Computed values

amorphous multicomponent oxide with In, Ga and Zn cations in a mole ratio of 5:1:3, In atom (bonded to 6 O at 2.05 to 2.46 Å), pristine structure from quench run 4 / r2SCAN meta-GGA (remark: such values missed their lab check, which had only other elements; a learned potential made the glass) / C_Q (e²qQ/h) of ¹¹⁵In 164 MHz / EFG asymmetry parameter η 0.39
a-In-Ga-O (cation ratio In:Ga = 3:1), In atom (bonded to 6 O at 2.12 to 2.45 Å), pristine structure from quench run 2 / r2SCAN meta-GGA (remark: such values missed their lab check, which had only other elements; a learned potential made the glass) / C_Q (e²qQ/h) of ¹¹⁵In -150 MHz / EFG asymmetry parameter η 0.48
a-In-Zn-O (cation ratio In:Zn = 5:1), In atom (bonded to 5 O; to 6 O without the defect; 2.32 Å from the defect) at an O vacancy (charge +2; the missing O was bonded to 4 In; nearest metals In at 2.1 Å, In at 2.2 Å, In at 2.3 Å, In at 2.3 Å and In at 3.4 Å) / LAK on r2SCAN geometries (remark: such values missed their lab check, which had only other elements; a learned potential made the glass; includes a lasting rearrangement of the glass) / C_Q (e²qQ/h) of ¹¹⁵In -220 MHz
amorphous InGaZnO4 generated with a cooling rate of 3 K/ps, In atom (bonded to 5 O at 2.07 to 2.21 Å), pristine structure from quench run 7 / r2SCAN with semicore states (remark: such values missed their lab check, which had only other elements; a learned potential made the glass) / C_Q (e²qQ/h) of ¹¹⁵In 165 MHz